Calculated properties

## ZnMnSe2 (space group R3m)
DFT-r2SCAN results
crystal density: 4.84 g/cc
E_hull (compound itself excluded from the hull): 14 meV atom⁻¹
E_coh: 3.32 eV atom⁻¹
experimental value: Zn0.5Mn0.5Se (alloy, wurtzite, P63mc): density = 4.7869 g/cm³ (X-ray density, X-ray diffraction)

## Ir3SrSi2 (space group P6/mmm)
DFT-r2SCAN results
E_form: -0.82 eV atom⁻¹

## TiSCl (space group I-4m2)
DFT-r2SCAN results
crystal density: 3.05 g/cc
E_coh: 4.71 eV atom⁻¹

## KNa2Cu3P2 (space group R-3m)
DFT-r2SCAN results
crystal density: 3.60 g/cc
E_hull (compound itself excluded from the hull): -28 meV atom⁻¹
E_coh: 3.12 eV atom⁻¹

## CdNa2GeSe4 (space group I-4)
r2SCAN+rVV10 results
crystal density: 4.10 g/cc
E_hull (compound itself excluded from the hull): 27 meV atom⁻¹
E_coh: 3.13 eV atom⁻¹

## CuLi5Se3 (space group P3m1)
DFT-HSE06 results
computed band-gap energy: 2.73 eV

## BiSn2Ba5Rb (space group Amm2)
r2SCAN+rVV10 results
V/N: 44.3 A^3/atom

## SnMg2S4 (space group I-4)
r2SCAN+rVV10 results
crystal density: 2.89 g/cc
E_hull (compound itself excluded from the hull): 93 meV atom⁻¹
E_coh: 3.87 eV atom⁻¹
experimental value: SnMg2S4 (orthorhombic, Pnma): density = 3.237 g/cm³ (single crystal, calculated from X-ray cell)

## GaCa2Se (space group Cmcm)
DFT-r2SCAN results
V/N: 26.2 A^3/atom

## ZrMnAl (space group P63/mmc)
DFT-r2SCAN results
E_form: -0.37 eV atom⁻¹

## HgIBr (mercury(II) bromide iodide) (space group Cmc21)
r2SCAN+rVV10 results
crystal density: 6.32 g/cc
E_hull (compound itself excluded from the hull): 6 meV atom⁻¹
E_coh: 1.66 eV atom⁻¹

## TcI2Cl2 (space group P2/c)
r2SCAN+rVV10 results
crystal density: 4.60 g/cc
E_hull (compound itself excluded from the hull): 4 meV atom⁻¹
E_coh: 3.06 eV atom⁻¹